Simulation summary

r2SCAN+rVV10 run on shorted FeCAP made of (001)-oriented Pca21 Hf0.5Zr0.5O2 and (111)-oriented, tantalum-terminated TaN electrodes, 6 cation planes thick, ordered alloy, rock-salt TaN strained to fit the film, abrupt single-domain model, polarization counted from cubic fluorite, at the interface that the polarization points away from (remark: not checked against measurements; an electrode reconstructed) finished: areal density of Zr(film)–Ta(electrode) contacts = 13.9 per nm², minimum d(Zr–Ta) across the interface (film Zr, electrode Ta) = 3.00 Å, average contact length d_avg from zirconium in the film to tantalum in the electrode = 3.50 Å